Task: estimate the r2SCAN molecular dynamics result for the recoil ejection of Cl from the surface of α-quartz SiO2(0001) with 9.7 geminal silanols per nm², then modified (added HCl: 4.2 per nm²) (kick along the outward normal to the Cl atom, which has no covalent bonds to the surface and lies 1.03 Å below the highest atom, 1.44 nm² cell at 0 K, one trajectory after a recoil of 2.07 eV, the departing fragment being the kicked atoms with any ligands that hung on them, less any that have broken away) (remark: may be off, as the trajectory didn't conserve energy well).
Answer: peak retarding force on the leaving fragment 1.64 eV/Å and vertical rise of the escaping fragment at the force maximum 5.59 angstrom

Q: What does r2SCAN molecular dynamics give for the recoil ejection of Cl from the surface of H-covered Si(110) (one H on each first-layer Si) after incorporating 4.8 HCl units per nm² of surface (kick along the outward normal to the Cl atom, which has 1 Cl-Si bond to the surface and is outermost, 1.25 nm² cell at 0 K, one trajectory after a recoil of 4.766 eV, the departing fragment being the kicked atoms with any ligands that hung on them, less any that have broken away)?
A: The peak retarding force on the leaving fragment is 2.81 eV/Å and the vertical rise of the escaping fragment at the force maximum is 2.00 angstrom.

Task: estimate the r2SCAN molecular dynamics result for the recoil ejection of Zn from the surface of wz-ZnO(10$\bar{1}$0) (bare, then O exchanged for 2 F, 0.7/nm²) (kick along the outward normal to the Zn atom, which has 2 Zn-O and 2 Zn-F bonds to the surface and lies 1.36 Å below the highest atom, 1.34 nm² cell at 0 K, one trajectory after a recoil of 9.324 eV, the departing fragment being the kicked atoms with any ligands that hung on them, less any that have broken away).
Answer: peak retarding force on the leaving fragment 6.10 eV/Å and vertical rise of the escaping fragment at the force maximum 0.60 angstrom

Task: estimate the r2SCAN molecular dynamics result for the recoil ejection of HfF from the surface of rearranged form of amorphous HfO2 with F, then modified (O replaced by 2 F: 1.7 per nm²) (centre-of-mass kick of 16.27 eV on HfF along the outward normal, anchored by 1 Hf-O and 6 Hf-F bonds, Hf 1.76 Å under the highest atom, 1.19 nm² cell, 0 K, one trajectory, fragment defined as the kicked atoms plus attached ligands, excluding any that came off) (remark: may be off, as the trajectory didn't conserve energy well; a learned potential made the glass).
Answer: peak retarding force on the leaving fragment 7.97 eV/Å and vertical rise of the escaping fragment at the force maximum 1.48 angstrom